DFT results

| compound | space group | functional | total magnetic moment per atom [μB per atom] |
|---|---|---|---|
| HfGeTe₄ | Cmc2₁ | rev-vdW-DF2 | 0.00 |
| Ag₈In₈Te₇Se₈Cl | C2 | HSEsol | 0.00 |